Computed values

With r2SCAN meta-GGA, we obtain for InAs (F-43m) with Sn on 3.12% of the As sites (5.6×10²⁰ cm⁻³) (periodic array of neutral dopants, at the undoped r2SCAN+rVV10 lattice, site symmetry -43m) (remark: not checked against measurements) an average Sn nearest-neighbor distance of 2.728 Å, a Sn offset from the regular lattice position of 0.00 Å and a mean undoped-host bond length at the substitution site of 2.634 Å.